| formula | symmetry | functional | refractive index in r2SCAN | birefringence in r2SCAN |
|---|---|---|---|---|
| Sb7As5O18 | Pc, no. 7 | r2SCAN, on the structure from HSE06+D3, of the electrons alone, at long wavelengths | 2.106 | 0.211 |